DFT results

## the Σ57 (871)[-111] symmetric tilt grain boundary in bcc W
r2SCAN meta-GGA results
remark: not checked against measurements
interfacial work of separation: 5.31 J/m2

## (557) grain boundary (Σ = 99, symmetric tilt about [1-10]) in f.c.c. copper
GGA-PBEsol results
remark: not checked against measurements; a lower structure may exist; the work of separation may be too high; may not be converged; the cut leaves faces that lie above the crystal's plain ones; may depend on the cell's size
interfacial work of separation: 3.19 J/m2

## Σ13 (320)[001] symmetric tilt grain boundary in rock-salt TiC
r2SCAN meta-GGA results
remark: not checked against measurements
interfacial work of separation: 2.97 J/m2

## two CsCl-type RuAl(110) electrodes joined by 7.9 C atoms per nm², stack given from the bottom upwards, close-packed rows aligned
GGA-PBEsol results
remark: the same calculation in r2SCAN missed its lab check; an idealized interface; a lower structure may exist
work of separation at the weakest cut: 4.43 J/m2

## symmetric tilt grain boundary on the (109) plane about the [010] axis in WSi₂ (C11b structure)
GGA-PBEsol results
remark: not checked against measurements
interfacial work of separation: 3.71 J/m2

## [1-210] symmetric tilt grain boundary with (10-17) boundary plane in hcp Ru
RPBE results
remark: not checked against measurements
interfacial work of separation: 3.80 J/m2

## Σ31 (51-60) twin boundary in WC-type TaN
RPBE results
remark: not checked against measurements; a lower structure may exist
interfacial work of separation: 2.94 J/m2

## Σ11 (113)[1-10] symmetric tilt grain boundary in CsCl-type IrAl
GGA-PBEsol results
remark: not checked against measurements
interfacial work of separation: 3.96 J/m2